## polar orthorhombic (Pca21) HfO₂ with Nd on 6.25% of the cation sites and compensating vacancies on 1.56% of the O sites, (111) film at +2% biaxial strain, one quasi-random Hf30Nd2O63 cell, uniform polarization reversal with oxygen crossing the cation planes, through Pbcm
LDA results
remark: the same calculation in r2SCAN+rVV10 missed its lab check; real films switch at far lower fields
intrinsic coercive field from the path's steepest slope (forward): 20.6 MV/cm
intrinsic coercive field from the path's steepest slope (backward): 19.2 MV/cm

## the aqueous oxidation of the Si-Si bond of SiH(OH)2-SiH3 (a cluster model of silicon) by H2O2 with HCl, 3 further explicit waters, etchant at 1 mol/L, its parts already together, multistep oxidation
LC-ωPBE-D3(BJ)/SMD//B3LYP-D4 results
remark: this method missed its lab check; the change with temperature is unreliable
log10 of the Eyring rate per bond in s⁻¹ (80 °C, 1 mol/L of preassociated etchant): -5.2

## ordered AlSb₀.₇₅As₀.₂₅ in P4̄3m, K incorporated on the Al sublattice (K_Al), an ordered alloy, in the growth that favours it most, with chemical potentials relative to the elements of -1.21 eV for K and -0.43 eV for Al
r²SCAN+rVV10 with HSE06 band edges results
remark: not converged with the cell's size; not checked against measurements
formation energy with Fermi level at valence band top (charge +2): 3.17 eV
formation energy with Fermi level at valence band top (charge +1): 3.08 eV
formation energy with Fermi level at valence band top (charge 0): 3.34 eV
formation energy with Fermi level at valence band top (charge -1): 3.85 eV
formation energy with Fermi level at valence band top (charge -2): 4.78 eV
formation energy with Fermi level in mid gap: 3.14 eV

## the gas-phase oxidative addition MoI4 + N2H4 → Mo(NH2)2I4
ωB97X-D3(BJ) results
transition-state entropy at 298 K and 1 bar (relative to the separated reactants, triplet path, step 1 of 2): -156.2 J/(mol K)
zero-point contribution to the transition-state enthalpy (relative to the separated reactants, triplet path, step 1 of 2): 6.5 kJ/mol